{"compound": "K4CuP2", "space_group": "R-3m", "system": "on the lattice of K4CdP2", "method": "GGA-PBEsol", "net magnetic moment [μB/atom]": 0.1}
{"compound": "ScYAlN3", "space_group": "#156", "method": "GGA-PBE", "remark": "doubtful: it includes the strain energy of another functional's geometry", "formation energy [eV/atom]": -1.4}